DFT results

| Formula | Space group | Case | Theory | Smallest eigenvalue of the on-site force-constant matrix of Ta [eV/Å²] | on-site force constant of Ta along the intermediate principal axis [eV/Å²] | Largest eigenvalue of the on-site force-constant matrix of Ta [eV/Å²] |
|---|---|---|---|---|---|---|
| zincblende BP | F-43m, no. 216 | Ta_i, q = +1 | r2SCAN | 32.3 | 32.3 | 48.0 |